Calculated properties

Crystal	System	Method	Remark	Result
Σ51 (551)[1-10] symmetric tilt grain boundary in fcc Cu	stretched perpendicular to the GB plane at 0 K, in-plane lattice parameters fixed, bicrystal of 48 sites, 2.5 Å minimum width, GBs 12 Å apart, energy cutoff of 450 eV, strain measured from the undoped bicrystal length, tension taken as positive	r2SCAN	-	normal stress (at 18% strain) 17.7 GPa; normal stress (at 21% strain) 19.0 GPa; normal stress (at 21.75% strain) 19.4 GPa
Σ9 (221)[1-10] symmetric tilt grain boundary in face-centred cubic Ag with Ga replacing Ag at the boundary	1 Ga/(0.51 nm² GB), tension ⊥ GB, T = 0 K, fixed lateral cell, 80-site bicrystal, min. width 5.8 Å, GB–GB distance 14 Å, ε vs. clean bicrystal length, tension > 0	r2SCAN	a rearranged structure's, as it has already given way in part	normal stress (at 12% strain) 7.2 GPa; normal stress (at 15% strain) 7.8 GPa; normal stress (at 16.5% strain) 8.4 GPa; normal stress (at 17.25% strain) 8.6 GPa
Σ9 (221)[1-10] symmetric tilt grain boundary in face-centred cubic Al with Cd replacing Al at the boundary	1 Cd/(0.48 nm² GB), tension ⊥ GB, T = 0 K, fixed lateral cell, 80-site bicrystal, min. width 5.6 Å, GB–GB distance 14 Å, ε vs. clean bicrystal length, tension > 0	RPBE	not fully relaxed	normal stress (at 18% strain) 4.3 GPa
Σ5 (310)[001] symmetric tilt grain boundary in bcc Mo	stretched perpendicular to the GB plane at 0 K, in-plane lattice parameters fixed, bicrystal of 52 sites, 5.2 Å minimum width, GBs 13 Å apart, energy cutoff of 520 eV, strain measured from the undoped bicrystal length, tension taken as positive	r2SCAN	-	normal stress (at 0% strain) -0.1 GPa; normal stress (at 3% strain) 11.1 GPa; normal stress (at 6% strain) 20.0 GPa; normal stress (at 9% strain) 26.9 GPa; normal stress (at 10.5% strain) 29.7 GPa; normal stress (at 11.25% strain) 30.9 GPa
interstitial B at the Σ5 (310)[001] symmetric tilt grain boundary in CsCl-type NiAl	1 B/(0.52 nm² GB), tension ⊥ GB, T = 0 K, fixed lateral cell, 112-site bicrystal, min. width 5.7 Å, GB–GB distance 13 Å, ε vs. clean bicrystal length, tension > 0	PBEsol	not fully relaxed	normal stress (at 18.75% strain) 15.2 GPa; normal stress (at 19.5% strain) 14.8 GPa; normal stress (at 21% strain) 15.3 GPa
WC-prototype TaN as a perfect lattice	mode I loading normal to (0001) at 0 K, fixed cross-section, no shear, slip suppressed by the minimum cell size, tension positive	PBEsol	-	normal stress (at 0% strain) 0.2 GPa; normal stress (at 3% strain) 23.6 GPa; normal stress (at 6% strain) 43.0 GPa; normal stress (at 9% strain) 59.2 GPa; normal stress (at 12% strain) 72.7 GPa; normal stress (at 15% strain) 83.9 GPa